Calculated properties

YAl12 [Fm-3m]
functional: PET-MAD-S 1.6 (machine-learned potential)
K0: 53 GPa